Within mBEEF, an ordered Cd₀.₂Hg₀.₄Zn₀.₄Te(010) slab [#160] (thickness t = 8.9 Å) is found to have a theoretical band gap of 1.33 eV. Within DFT-r2SCAN, a Nb₂W₅(0001) slab [#166] (thickness t = 19.3 Å) is found to have a theoretical band gap of 0.00 eV. Within DFT-HSE06, Na₄NiPtSe₄ [#8] is found to have a theoretical band gap of 1.68 eV. Within DFT-r2SCAN, a RuRh₄(001) slab [#87] (thickness t = 7.5 Å) is found to have a theoretical band gap of 0.00 eV. Within DFT-HSE06, a LiSnBr₃(112̄0) slab [#161] (thickness t = 14.4 Å) is found to have a theoretical band gap of 3.45 eV. Within DFT-HSE06, the (10-10) surface of IrNi5 [P-62m] (7.5 Å film) is found to have a theoretical band gap of 0.00 eV. Co₂Pt₂Cu₅ [#44] was studied in DFT-PBEsol, where its theoretical band gap equals 0.00 eV. Within PBEsol+DMFT, a (110) thin film of ordered Hf₀.₅Zr₀.₅Ag (approximately 7 Å thick, with Ti on the outermost Zr sites) is found to have a theoretical band gap of 0.00 eV. Within DFT (LDA), a MnPt₂Cu₆(100) slab [#12] (thickness t = 15.8 Å) (remark: not the ground state) is found to have a theoretical band gap of 0.00 eV. Sc₈Au₆InSn [#12] was studied in mBEEF, where its theoretical band gap equals 0.00 eV. A (001) film of Au6Ag5In (about 12 Å thick ({110} on the underlying tetragonal axes)) was studied in WC, where its theoretical band gap equals 0.00 eV. Within DFT (LDA), an Y₂ScN₃(112̄0) slab [#164] (thickness t = 6.7 Å) is found to have a theoretical band gap of 1.05 eV. a LaYGa₂Al₂(112̄0) slab [#164] (thickness t = 8.6 Å) was studied in DFT-HSE06, where its theoretical band gap equals 0.00 eV. a Sc₃BC₃(110) slab [#123] (thickness t = 11.7 Å) was studied in vdW-DF2, where its theoretical band gap equals 0.00 eV. an ordered Ba₀.₅Sr₁.₅Zn(110) slab [#12] (thickness t = 12.8 Å) was studied in HSEsol, where its theoretical band gap equals 0.00 eV. Mg₃SnSSe₃ [#8] was studied in DFT-r2SCAN, where its theoretical band gap equals 1.24 eV.